First-principles data

zincblende tantalum(IV) carbide, (110) face, 13.6 Å thick
functional: r2SCAN+rVV10
calculated band-gap energy: 0.00 eV

WGeSi, (110) film, about 12 Å thick, with Pt for the outermost Ge
functional: rSCAN
calculated band-gap energy: 0.00 eV